We ran TPSS on triclinic ordered Hf₀.₂₅Zr₀.₇₅O₂ (#1) (remark: doubtful: it includes the strain energy of another functional's geometry) and found that its HfO₂–ZrO₂ mixing energy (Pca21 endmembers as reference) is 0.376 meV/atom.